r2SCAN+SOC gives TiWMo2Si8 in P4/mmm an E_form of -0.40 eV per atom.
PET-MAD-S 1.6 (machine-learned potential) gives TaGaP in P4/nmm, no. 129 (remark: without LO-TO splitting) a highest-frequency Γ mode without LO–TO splitting of 317 cm⁻¹.
PET-MAD-S 1.6 (machine-learned potential) predicts that Ba3SrBe2As4 in Cm, no. 8 has a Hill-averaged shear modulus G_H of 24.17 GPa, a Hill Young's modulus E_H of 59.98 GPa, a highest zone-center phonon frequency of the computed cell of 517.4 cm⁻¹, an alloy formation enthalpy from the Cmc21 parent compounds Sr2BeAs2 and Ba2BeAs2 of 6.382 meV per atom, a Poisson's ratio ν_H in the Hill approximation of 0.241 and a polycrystalline longitudinal sound velocity of 3.929 km s⁻¹.
optB88-vdW gives 1T-TaS2 (+2.4% uniaxial strain along [11-20]) a lowest zone-center optical phonon frequency (negative if imaginary) of 200.5 cm⁻¹.